Computed values

According to r2SCAN, Ra2PbTeO6 [Fm-3m] has an average volume per atom of 16.8 Å³/atom.

At the r2SCAN+rVV10 level, PuULiSe4 [Imma] shows a computed band gap including spin-orbit coupling of 0.00 eV.

At the r2SCAN level, MoTaTi [P3m1] shows a plasma frequency of 4.80 eV, a root mean square (RMS) electron velocity on the Fermi surface of 3.77 ×10⁵ m/s, a resistivity–mean free path product (ρλ) of 8.91 ×10⁻¹⁶ Ω m², a lowest free-carrier plasma energy of 4.26 eV, a highest plasma frequency ωp in any direction of 5.74 eV and a resistivity × MFP along the best axis of 6.36 ×10⁻¹⁶ Ω m².

At the r2SCAN level, SnInAg5 [P4/mmm] shows an avg. Bader vol. (Ag) of 20.0 Å3, an avg. Bader vol. (In) of 18.9 Å3 and an avg. Bader vol. (Sn) of 22.7 Å3.

At the r2SCAN+rVV10 shifted to the HSE06 gap level, Ac2TbNa3S6 [C2/m] shows a n∞ of 2.18, an optical permittivity ε_opt of 4.76, an index of refraction n for 589 nm light of 2.28, a long-wavelength birefringence of 0.107, a 589 nm birefringence of 0.127 and an Abbe number of 16.

According to r2SCAN, AlPd2Ba [P63/mmc] has a resistivity–mean free path product along the worst axis of 58.3 ×10⁻¹⁶ Ω m².

At the r2SCAN level, TiNiZn2 [I4/mmm] shows an avg. Bader vol. (Ti) of 10.3 Å3, an avg. Bader vol. (Ni) of 14.4 Å3 and an avg. Bader vol. (Zn) of 14.5 Å3.

According to r2SCAN shifted to the HSE06 gap, ScMg2PN4 [Pmn21] has a direct optical absorption onset E_onset at 1 μm⁻¹ of 4.39 eV, a computed optical absorption onset relative to Eg of 0.36 eV, a direct optical absorption onset E_onset at 10 μm⁻¹ of 5.09 eV, a direct optical absorption coefficient α at λ = 589 nm of 0.00 per μm and a η_max of an ideal 0.5 μm thick solar cell (direct transitions only) of 0.0 %.

According to r2SCAN, MnLiNa2H6 [Fm-3m] has an avg. Bader vol. (Na) of 8.8 Å3, an avg. Bader vol. (Li) of 3.5 Å3, an avg. Bader vol. (Mn) of 11.4 Å3 and an avg. Bader vol. (H) of 10.0 Å3.

At the r2SCAN level, ZnV4C2S [P-6m2] shows a nearest-neighbour V–C distance of 2.00 Å, a nearest-neighbour V–S distance of 2.38 Å and a nearest-neighbour V–Zn distance of 2.74 Å.

At the r2SCAN level, AuZr3CN [P-3m1] shows a nearest-neighbour Zr–C distance of 2.27 Å, a nearest-neighbour Zr–N distance of 2.28 Å and a nearest-neighbour Zr–Au distance of 2.91 Å.

According to r2SCAN, Mg2Sc3TiS8 [R-3m] has an avg. spin mag. moment per Ti (own + induced) of 1 μ_B.